First-principles data

Calculations on InSb5Se4Te5 [Cm] with rVV10 yield a formation energy of -0.19 eV/atom.